[rSCAN] Zr3Al (P63/mmc), (0001) surface, 10.0 Å film: work function Φ = 4.16 eV
[r2SCAN] Mo3InSe3 (P63/m), (0001) surface, 6.7 Å film: work function Φ = 4.38 eV
[PBE] TaMoN₂ (P-3m1), (10-10) surface, 9.9 Å film: work function Φ = 4.21 eV
[PBE] CaBe₂Ge₂ (P4/nmm), (100) surface, 6.1 Å film: work function Φ = 4.15 eV